First-principles data

Formula & System & Functional & Remark & E_m along [0 1 0] [eV] \\
\hline
θ-alumina & diffusion of interstitial Pt, charge state 0 & hybrid DFT (HSE06) & - & 0.95 \\
Ga2O3 & N migration by the vacancy mechanism, β-phase, on O's site, paired with a vacancy of O, charge -1 & DFT (r2SCAN) & this method missed its lab check & 3.91 \\